First-principles data

PBE0-D3(BJ) gives the gas-phase reaction PdCl2(cod) → PdCl2 + cod (cod: 1,5-cyclooctadiene) (remark: not checked against measurements; spin-orbit coupling is treated only roughly) a bond dissociation energy at 298 K (as an enthalpy) of 267.1 kJ/mol and a molar reaction entropy Δ_rS_m at 298 K and 1 bar of 195 J/(mol K). PBE0-D3(BJ) gives the gas-phase reaction HfF4(NH2Me) → HfF4 + MeNH2 (remark: not checked against measurements) a bond dissociation energy at 298 K (as an enthalpy) of 105.4 kJ/mol and a molar reaction entropy Δ_rS_m at 298 K and 1 bar of 143 J/(mol K). ωB97M-V//PBE0-D3(BJ) predicts that the gas-phase reaction Cu(hfac)2(C2H4) → Cu(hfac)2 + C2H4 (hfac: hexafluoroacetylacetonato) (remark: this method missed its lab check; a ligand is only loosely held) has a bond dissociation energy at 298 K (as an enthalpy) of 28.5 kJ/mol, a G(products) − G(reactants) at 298 K and 1 bar of -9 kJ/mol, a G(products) − G(reactants) at 500 K and 1 bar of -36 kJ/mol and a G(products) − G(reactants) at 700 K and 1 bar of -64 kJ/mol. PBE0-D3(BJ) gives the gas-phase reaction SiMe3F → SiMe2F + Me a bond dissociation energy at 298 K (as an enthalpy) of 384.0 kJ/mol and a molar reaction entropy Δ_rS_m at 298 K and 1 bar of 172 J/(mol K). ωB97M-V//PBE0-D3(BJ) predicts that the gas-phase reaction ReO3(OiPr) → ReO3 + OiPr (remark: not checked against measurements) has a bond dissociation energy at 298 K (as an enthalpy) of 402.1 kJ/mol, a G(products) − G(reactants) at 298 K and 1 bar of 348 kJ/mol, a G(products) − G(reactants) at 500 K and 1 bar of 309 kJ/mol and a G(products) − G(reactants) at 700 K and 1 bar of 270 kJ/mol. r²SCAN-D4//PBE0-D3(BJ) gives the gas-phase reaction Si(iPr)Cl3 → SiCl3 + iPr a bond dissociation energy at 298 K (as an enthalpy) of 327.3 kJ/mol. ωB97M-V//PBE0-D3(BJ) predicts that the gas-phase reaction Ag(hfac)(CO) → Ag(hfac) + CO (hfac: hexafluoroacetylacetonato) (remark: not checked against measurements) has a bond dissociation energy at 298 K (as an enthalpy) of 84.8 kJ/mol, a G(products) − G(reactants) at 298 K and 1 bar of 42 kJ/mol, a G(products) − G(reactants) at 500 K and 1 bar of 11 kJ/mol and a G(products) − G(reactants) at 700 K and 1 bar of -19 kJ/mol. ωB97M-V//PBE0-D3(BJ) gives the gas-phase reaction BHF2 → BHF + F (remark: not checked against measurements) a bond dissociation energy at 298 K (as an enthalpy) of 723.4 kJ/mol, a G(products) − G(reactants) at 298 K and 1 bar of 681 kJ/mol, a G(products) − G(reactants) at 500 K and 1 bar of 652 kJ/mol and a G(products) − G(reactants) at 700 K and 1 bar of 622 kJ/mol. ωB97M-V//PBE0-D3(BJ) predicts that the gas-phase reaction In(OtBu) → In + OtBu (remark: not checked against measurements; spin-orbit coupling is treated only roughly) has a bond dissociation energy at 298 K (as an enthalpy) of 336.4 kJ/mol, a G(products) − G(reactants) at 298 K and 1 bar of 302 kJ/mol, a G(products) − G(reactants) at 500 K and 1 bar of 277 kJ/mol and a G(products) − G(reactants) at 700 K and 1 bar of 251 kJ/mol. ωB97M-V//PBE0-D3(BJ) gives the gas-phase reaction GeEt4 → GeEt3 + Et a bond dissociation energy at 298 K (as an enthalpy) of 319.7 kJ/mol, a G(products) − G(reactants) at 298 K and 1 bar of 258 kJ/mol, a G(products) − G(reactants) at 500 K and 1 bar of 215 kJ/mol and a G(products) − G(reactants) at 700 K and 1 bar of 172 kJ/mol. PBE0-D3(BJ) gives the gas-phase reaction Hf(OiPr)4 → Hf(OiPr)3 + OiPr (remark: not checked against measurements) a bond dissociation energy at 298 K (as an enthalpy) of 477.4 kJ/mol and a molar reaction entropy Δ_rS_m at 298 K and 1 bar of 201 J/(mol K). CCSD(T)//PBE0-D3(BJ) gives the gas-phase reaction Hf(NMe2)3(NEt2) → Hf(NMe2)3 + NEt2 (remark: not checked against measurements) a bond dissociation energy at 298 K (as an enthalpy) of 398.6 kJ/mol. ωB97M-V//PBE0-D3(BJ) predicts that the gas-phase reaction HfCp(NH2)3 → HfCp(NH2)2 + NH2 (remark: not checked against measurements) has a bond dissociation energy at 298 K (as an enthalpy) of 428.7 kJ/mol, a G(products) − G(reactants) at 298 K and 1 bar of 377 kJ/mol, a G(products) − G(reactants) at 500 K and 1 bar of 343 kJ/mol and a G(products) − G(reactants) at 700 K and 1 bar of 311 kJ/mol. ωB97M(2)//PBE0-D3(BJ) gives the gas-phase reaction Mo(NtBu)2F2 → Mo(NtBu)2F + F a bond dissociation energy at 298 K (as an enthalpy) of 528.6 kJ/mol. ωB97M(2)//PBE0-D3(BJ) gives the gas-phase reaction Ti(NMe2)3(SH) → Ti(NMe2)3 + SH (remark: not checked against measurements) a bond dissociation energy at 298 K (as an enthalpy) of 370.5 kJ/mol. ωB97M-V//PBE0-D3(BJ) predicts that the gas-phase reaction MoO2Cl2(NCMe) → MoO2Cl2 + MeCN (NCMe: acetonitrile) (remark: this method missed its lab check) has a bond dissociation energy at 298 K (as an enthalpy) of 33.8 kJ/mol, a G(products) − G(reactants) at 298 K and 1 bar of -6 kJ/mol, a G(products) − G(reactants) at 500 K and 1 bar of -36 kJ/mol and a G(products) − G(reactants) at 700 K and 1 bar of -66 kJ/mol. ωB97M-V//PBE0-D3(BJ) gives the gas-phase reaction VI → V + I (remark: a ground state's spin is unsure) a bond dissociation energy at 298 K (as an enthalpy) of 279.3 kJ/mol, a G(products) − G(reactants) at 298 K and 1 bar of 253 kJ/mol, a G(products) − G(reactants) at 500 K and 1 bar of 234 kJ/mol and a G(products) − G(reactants) at 700 K and 1 bar of 215 kJ/mol. ωB97M(2)//PBE0-D3(BJ) gives the gas-phase reaction SiMe3I → SiMe3 + I a bond dissociation energy at 298 K (as an enthalpy) of 345.3 kJ/mol. r²SCAN-D4//PBE0-D3(BJ) gives the gas-phase reaction Fe(thd)2 → Fe(thd) + thd (thd: 2,2,6,6-tetramethyl-3,5-heptanedionato) (remark: not checked against measurements; a ground state's spin is unsure) a bond dissociation energy at 298 K (as an enthalpy) of 486.1 kJ/mol. r²SCAN-D4//PBE0-D3(BJ) gives the gas-phase reaction GaH2(SH) → GaH2 + SH (remark: not checked against measurements) a bond dissociation energy at 298 K (as an enthalpy) of 363.6 kJ/mol. PBE0-D3(BJ) gives the gas-phase reaction NCl3 → NCl2 + Cl (remark: not checked against measurements) a bond dissociation energy at 298 K (as an enthalpy) of 135.3 kJ/mol and a molar reaction entropy Δ_rS_m at 298 K and 1 bar of 141 J/(mol K). CCSD(T)//PBE0-D3(BJ) gives the gas-phase reaction GeCl3(OSiH3) → GeCl2(OSiH3) + Cl a bond dissociation energy at 298 K (as an enthalpy) of 381.7 kJ/mol. r²SCAN-D4//PBE0-D3(BJ) predicts that the gas-phase reaction ZnCl(OSiMe3) → ZnCl + OSiMe3 (remark: not checked against measurements) has a bond dissociation energy at 298 K (as an enthalpy) of 402.9 kJ/mol. PBE0-D3(BJ) gives the gas-phase reaction SiHMe(OEt)2 → SiHMe(OEt) + OEt (remark: not checked against measurements) a bond dissociation energy at 298 K (as an enthalpy) of 466.0 kJ/mol and a molar reaction entropy Δ_rS_m at 298 K and 1 bar of 200 J/(mol K). r²SCAN-D4//PBE0-D3(BJ) gives the gas-phase reaction GaMe3(thf) → GaMe3 + THF (thf: tetrahydrofuran) (remark: this method missed its lab check) a bond dissociation energy at 298 K (as an enthalpy) of 60.8 kJ/mol. ωB97M-V//PBE0-D3(BJ) predicts that the gas-phase reaction SnCl3(OPh) → SnCl3 + OPh (remark: not checked against measurements) has a bond dissociation energy at 298 K (as an enthalpy) of 229.2 kJ/mol, a G(products) − G(reactants) at 298 K and 1 bar of 178 kJ/mol, a G(products) − G(reactants) at 500 K and 1 bar of 140 kJ/mol and a G(products) − G(reactants) at 700 K and 1 bar of 103 kJ/mol. r²SCAN-D4//PBE0-D3(BJ) predicts that the gas-phase reaction Co(CO)4 → Co(CO)3 + CO (remark: this method missed its lab check) has a bond dissociation energy at 298 K (as an enthalpy) of 154.0 kJ/mol. ωB97M(2)//PBE0-D3(BJ) gives the gas-phase reaction SiMe → Si + Me a bond dissociation energy at 298 K (as an enthalpy) of 292.0 kJ/mol. r²SCAN-D4//PBE0-D3(BJ) predicts that the gas-phase reaction Al(hmds)3 → Al(hmds)2 + hmds (hmds: bis(trimethylsilyl)amido) (remark: not checked against measurements) has a bond dissociation energy at 298 K (as an enthalpy) of 437.1 kJ/mol. CCSD(T)//PBE0-D3(BJ) predicts that the gas-phase reaction Zr(MeCp)(OEt)3 → Zr(MeCp)(OEt)2 + OEt (remark: not checked against measurements) has a bond dissociation energy at 298 K (as an enthalpy) of 452.2 kJ/mol. PBE0-D3(BJ) predicts that the gas-phase reaction InMe2(SiH3) → InMe2 + SiH3 (remark: not checked against measurements) has a bond dissociation energy at 298 K (as an enthalpy) of 253.5 kJ/mol and a molar reaction entropy Δ_rS_m at 298 K and 1 bar of 139 J/(mol K). r²SCAN-D4//PBE0-D3(BJ) predicts that the gas-phase reaction GaH2(tBu) → GaH2 + tBu (remark: not checked against measurements) has a bond dissociation energy at 298 K (as an enthalpy) of 236.3 kJ/mol.